Simulation summary

optB86b-vdW predicts that a bilayer of GaSe-type In2SSe (Se-In-In-S from the bottom) on GaSe-type In2SSe (S-In-In-Se from the bottom) in AbbA AbbA stacking (bottom-up stacking notation, uppercase anions) (remark: not checked against measurements; sensitive to the choice of valence shells) has a stacking energy relative to AbbA BccB of 84.85 meV per unit cell and a distance from the top atomic plane of the lower layer to the bottom atomic plane of the upper layer of 3.745 Å. rev-vdW-DF2 predicts that a parallel bilayer of GaSe-type AlS midway between AbbA BccB and AbbA CaaC stacking (bottom-up stacking notation, uppercase anions) (remark: not checked against measurements) has a stacking energy relative to AbbA BccB of 12.40 meV per unit cell and a distance from the top atomic plane of the lower layer to the bottom atomic plane of the upper layer of 3.272 Å. HSE06-D3(BJ) on r2SCAN+rVV10 geometries predicts that a bilayer of GaSe-type GaInTe2 (Te-In-Ga-Te from the bottom) on GaSe-type GaInTe2 (Te-Ga-In-Te from the bottom) midway between AbbA BccB and AbbA CaaC stacking (bottom-up stacking notation, uppercase anions) (remark: not checked against measurements; sensitive to the layer spacing, which this method didn't relax) has a stacking energy relative to AbbA BccB of 32.94 meV per unit cell. r2SCAN+rVV10 gives a bilayer of GaSe-type In2SeTe (Se-In-In-Te from the bottom) with its upper layer shifted 5/6 of the cell's long diagonal from AbbA AbbA stacking (sites lettered from the bottom, anions in capitals, AbbA BccB is at 1/3) (remark: not checked against measurements) a stacking energy relative to AbbA BccB of 61.08 meV per unit cell, a distance from the top atomic plane of the lower layer to the bottom atomic plane of the upper layer of 3.713 Å and a dipole potential step (upper vacuum relative to lower vacuum) of 556.4 mV. r2SCAN+rVV10 gives a bilayer of GaSe-type GaInS2 (S-Ga-In-S from the bottom) with its upper layer shifted 1/6 of the cell's long diagonal from AbbA AbbA stacking (sites lettered from the bottom, anions in capitals, AbbA BccB is at 1/3) (remark: not checked against measurements) a stacking energy relative to AbbA BccB of 46.73 meV per unit cell, a distance from the top atomic plane of the lower layer to the bottom atomic plane of the upper layer of 3.489 Å and a dipole potential step (upper vacuum relative to lower vacuum) of -770.0 mV.